Computed values

r2SCAN predicts that monoclinic Sc<sub>6</sub>N<sub>5</sub> [#12] has a r2SCAN square-wire resistivity ρ (w = 8 nm, T = 300 K, any SOC correction included) of 43.4 μΩ-cm, an electron transport relaxation time τ<sub>tr</sub> at 300 K (Drude model, r2SCAN, incl. any SOC correction) of 28.4 fs, a Ziman resistivity ρ<sub>e</sub>-ph at T = 77 K (r²SCAN plus SOC correction, if any) of 0.54 μΩ-cm, a r²SCAN intraband plasma frequency with spin-orbit coupling correction, if any of 3.03 eV, a r2SCAN phonon-limited temperature coefficient of resistivity α at 300 K with any correction for spin-orbit coupling of 0.521 % per K and a resistivity anisotropy ρ<sub>max</sub>/ρ<sub>min</sub> (r2SCAN, with any spin-orbit correction) of 1.28.
r2SCAN predicts that cubic TiNbTc<sub>2</sub> [#225] has a r2SCAN square-wire resistivity ρ (w = 8 nm, T = 300 K, any SOC correction included) of 19.8 μΩ-cm, an electron transport relaxation time τ<sub>tr</sub> at 300 K (Drude model, r2SCAN, incl. any SOC correction) of 11.2 fs, a Ziman resistivity ρ<sub>e</sub>-ph at T = 77 K (r²SCAN plus SOC correction, if any) of 1.04 μΩ-cm, a r²SCAN intraband plasma frequency with spin-orbit coupling correction, if any of 6.59 eV, a temperature coefficient of the phonon-limited resistivity at 300 K of 0.385 % per K and a resistivity anisotropy ρ<sub>max</sub>/ρ<sub>min</sub> (r2SCAN, with any spin-orbit correction) of 1.00.
r2SCAN gives Rh a r2SCAN square-wire resistivity ρ (w = 8 nm, T = 300 K, any SOC correction included) of 9.4 μΩ-cm, an electron transport relaxation time τ<sub>tr</sub> at 300 K (Drude model, r2SCAN, incl. any SOC correction) of 10.0 fs, a Ziman resistivity ρ<sub>e</sub>-ph at T = 77 K (r²SCAN plus SOC correction, if any) of 0.56 μΩ-cm, a r²SCAN intraband plasma frequency with spin-orbit coupling correction, if any of 10.32 eV, a r2SCAN phonon-limited temperature coefficient of resistivity α at 300 K with any correction for spin-orbit coupling of 0.372 % per K and a resistivity anisotropy ρ<sub>max</sub>/ρ<sub>min</sub> (r2SCAN, with any spin-orbit correction) of 1.00.
r2SCAN gives La3ZnGaGe4 [Cm] a r2SCAN square-wire resistivity ρ (w = 8 nm, T = 300 K, any SOC correction included) of 91.5 μΩ-cm, a Drude scattering time τ at 300 K of 18.4 fs, a Ziman resistivity ρ<sub>e</sub>-ph at T = 77 K (r²SCAN plus SOC correction, if any) of 11.18 μΩ-cm, a Drude plasma frequency calculated with r2SCAN of 2.11 eV, a r2SCAN phonon-limited temperature coefficient of resistivity α at 300 K with any correction for spin-orbit coupling of 0.351 % per K and a resistivity anisotropy ρ<sub>max</sub>/ρ<sub>min</sub> (r2SCAN, with any spin-orbit correction) of 2.13.
r2SCAN predicts that Y3GeS2 [P-3m1] has a r2SCAN square-wire resistivity ρ (w = 8 nm, T = 300 K, any SOC correction included) of 64.5 μΩ-cm, an electron transport relaxation time τ<sub>tr</sub> at 300 K (Drude model, r2SCAN, incl. any SOC correction) of 9.2 fs, a phonon-limited electrical resistivity at 77 K from the Ziman formula of 5.45 μΩ-cm, a r²SCAN intraband plasma frequency with spin-orbit coupling correction, if any of 3.79 eV, a r2SCAN phonon-limited temperature coefficient of resistivity α at 300 K with any correction for spin-orbit coupling of 0.367 % per K and a resistivity anisotropy ρ<sub>max</sub>/ρ<sub>min</sub> (r2SCAN, with any spin-orbit correction) of 1.02.
r2SCAN predicts that Y2Pd4P3 [I-4m2] has a r2SCAN square-wire resistivity ρ (w = 8 nm, T = 300 K, any SOC correction included) of 69.0 μΩ-cm, an electron transport relaxation time τ<sub>tr</sub> at 300 K (Drude model, r2SCAN, incl. any SOC correction) of 8.7 fs, a Ziman resistivity ρ<sub>e</sub>-ph at T = 77 K (r²SCAN plus SOC correction, if any) of 14.37 μΩ-cm, a r²SCAN intraband plasma frequency with spin-orbit coupling correction, if any of 2.88 eV, a r2SCAN phonon-limited temperature coefficient of resistivity α at 300 K with any correction for spin-orbit coupling of 0.349 % per K and a resistivity anisotropy ρ<sub>max</sub>/ρ<sub>min</sub> (r2SCAN, with any spin-orbit correction) of 17.41.
r2SCAN predicts that orthorhombic LaMg<sub>4</sub>Pd [#51] has a r2SCAN square-wire resistivity ρ (w = 8 nm, T = 300 K, any SOC correction included) of 50.3 μΩ-cm, an electron transport relaxation time τ<sub>tr</sub> at 300 K (Drude model, r2SCAN, incl. any SOC correction) of 8.9 fs, a Ziman resistivity ρ<sub>e</sub>-ph at T = 77 K (r²SCAN plus SOC correction, if any) of 9.74 μΩ-cm, a r²SCAN intraband plasma frequency with spin-orbit coupling correction, if any of 3.28 eV, a r2SCAN phonon-limited temperature coefficient of resistivity α at 300 K with any correction for spin-orbit coupling of 0.352 % per K and a resistivity anisotropy ρ<sub>max</sub>/ρ<sub>min</sub> (r2SCAN, with any spin-orbit correction) of 1.87.
r2SCAN gives V3B4 [Immm] a r2SCAN square-wire resistivity ρ (w = 8 nm, T = 300 K, any SOC correction included) of 18.4 μΩ-cm, an electron transport relaxation time τ<sub>tr</sub> at 300 K (Drude model, r2SCAN, incl. any SOC correction) of 19.5 fs, a Ziman resistivity ρ<sub>e</sub>-ph at T = 77 K (r²SCAN plus SOC correction, if any) of 0.37 μΩ-cm, a r²SCAN intraband plasma frequency with spin-orbit coupling correction, if any of 4.97 eV, a r2SCAN phonon-limited temperature coefficient of resistivity α at 300 K with any correction for spin-orbit coupling of 0.493 % per K and a resistivity anisotropy ρ<sub>max</sub>/ρ<sub>min</sub> (r2SCAN, with any spin-orbit correction) of 1.31.